First-principles data

## wurtzite AlN, (Y$_{Al}$ + B$_{Al}$) complex, charge +1, spin 1/2, about Cs symmetry, nucleus: N with 1 B at 1.46 Å, 2 Al at 1.91 to 1.92 Å and 1 Y at 2.22 Å, 3.31 Å from the atom with the most spin
r²SCAN on HSE06 geometries results
remark: in a test radical the isotropic part was over 25% off the all-electron value
isotropic part of the nitrogen-14 hyperfine tensor: 1.37 MHz
¹⁴N anisotropic hyperfine constant b (A∥ = a + 2b): 1.35 MHz